| crystal | case | theory | remark | segregation energy from the ninth atomic layer to the sixth atomic layer (negative if favourable) [eV] |
|---|---|---|---|---|
| H-passivated diamond(001) (2×1) | neutral Ge atom on C's site, 1.01 nm² surface cell | HSE06-D3(BJ)//r2SCAN+rVV10 | r2SCAN+rVV10 missed its lab check | -0.04 |